Calculated properties

We ran DFT-HSE06 on a neutral interstitial C atom (C_i) in MgLaSn (P4/nmm) (periodic cell with 24 atoms) and found that its density of states within about 0.4 eV of the Fermi level is 0.481 states/eV per atom.
When neutral antisite W on the Ta sublattice (W_Ta) in TaWGeSi3 (P4mm) (24-atom simulation cell, with respect to the elemental phases) is calculated with LAK (remark: doubtful: it includes the strain energy of another functional's geometry), the formation energy is 0.3 eV.
When La6RhCo2 (P-31m) is calculated with DFT-PBEsol, the elastic constant C33 is 34.40 GPa, the elastic constant C44 is 7.72 GPa, the Poisson's ratio (Hill average) is 0.302, the longitudinal speed of sound in a polycrystal is 2.452 km/s, the transverse speed of sound in a polycrystal is 1.305 km/s and the elastic Debye temperature is 139.9 K.
When a (111) film of Pd6Zn2B (thickness ≈ 9 Å, indices referred to the ordered cell) is calculated with HSE12s, the theoretical band gap is 0.0 eV.
We ran optPBE-vdW on ScGe2 (P2_1/m) and found that its density of states within about 0.4 eV of the Fermi level is 0.441 states/eV per atom.
When Mo2Ni (I4/mcm) is calculated with EAM (force field), the elastic constant C44 is 131.2 GPa, the Poisson's ratio (Hill average) is 0.280, the longitudinal speed of sound in a polycrystal is 6.548 km/s, the transverse speed of sound in a polycrystal is 3.620 km/s and the elastic Debye temperature is 496.0 K.
When a (110)-oriented surface of K2NiF6 (Fm-3m) (slab thickness = 11.4 Å) is calculated with HISS (remark: doubtful: it includes the strain energy of another functional's geometry), the surface energy is 0.2 J/m².
When Nb on the Sc site (Nb_Sc) (site 3 of 3) in YSc3Cu4 (P4/mmm) (1/12 substitution) is calculated with DFT-HSE06 (remark: doubtful: the average over energy may be far from the value at the Fermi level itself, and can even change the other way), the density of states within about 0.4 eV of the Fermi level is 0.562 states/eV per atom.
We ran DFT-HSE06 on CdHg3Se4 (Pmn2_1) and found that its theoretical widest gap near the Fermi level is 0.260 eV and its theoretical gap between filled and empty levels is 0.260 eV.
We ran DFT-HSE06 on a (110)-oriented surface of Ni5Ge (Cmme) (slab thickness = 8.1 Å) and found that its magnetic moment is 0.6 μB per atom.
When Ga on the Cr site (Ga_Cr) in C15 NbCr2 (1/16 substitution) is calculated with DFT-r2SCAN, the lattice constant a is 6.914 Å, the mean distance from the doped site to its 6 nearest neighbours is 2.523 Å and the change in volume per atom is 0.644 %.
We ran DFT-HSE06 on MgCu2SnTe4 (I-42m) and found that its theoretical gap between filled and empty levels is 0.986 eV.
When a (100)-oriented surface of MgPb2Sn2Se5 (Imm2) (slab thickness = 8.3 Å) is calculated with PET-OMat-S (machine-learned potential), the surface energy is 0.3 J/m².
When a neutral Sb-site vacancy (V_Sb) (site 5 of 7) in InGa5AlSb7 (Cm) (periodic cell with 42 atoms) is calculated with DFT-HSE06, the theoretical gap between filled and empty levels is 0.000 eV.
We ran DFT-HSE06 on a (110)-oriented surface of Zr2Pt2AlBi (I-42d) (slab thickness = 11.2 Å) (remark: doubtful: it includes the strain energy of another functional's geometry) and found that its surface energy is 1.8 J/m².
When a (110) film of GaO (thickness ≈ 9 Å, In substituted for the outermost Ga) is calculated with N12 (remark: doubtful: a missing or small moment may come from starting with too little spin, or none), the density of states within about 0.2 eV of the Fermi level is 0.369 states/eV per atom.
We ran DFT-r2SCAN on ScHfAu4 (C2/m) and found that its shortest distance between two atoms is 2.878 Å.
We ran BLYP+D3 on a neutral interstitial Cu atom (Cu_i) in Lu2GeSiO7 (Cm) (33-atom simulation cell, with respect to the elemental phases) (remark: doubtful: it includes the strain energy of another functional's geometry) and found that its formation energy is 4.0 eV.
When a (110)-oriented surface of RhAg8 (I4/mmm) (slab thickness = 12.0 Å) is calculated with DFT-PBEsol, the surface energy is 1.1 J/m².
We ran DFT-PBEsol on the (100) surface of Nb6VPd (I4/mmm) (6.9 Å film) and found that its density of states within about 0.2 eV of the Fermi level is 1.234 states/eV per atom.
We ran DFT-r2SCAN on a (110)-oriented surface of Ca3Mg2Al (P4/mmm) (slab thickness = 5.4 Å) and found that its surface energy is 0.7 J/m².
We ran DFT-r2SCAN on a neutral As-on-Ga antisite (next to 2 As and 2 P) in Ga3PAs2 (C2221) (24-atom cell) and found that its theoretical gap between filled and empty levels is 0.000 eV.
When a (0001)-oriented surface of Ru3Ir (P6_3/mmc) (slab thickness = 8.6 Å) is calculated with HISS (remark: doubtful: it includes the strain energy of another functional's geometry), the surface energy is 3.0 J/m².
When Ti3Mo3Al2 (R32) is calculated with DFT-r2SCAN, the density of states within about 0.2 eV of the Fermi level is 1.063 states/eV per atom.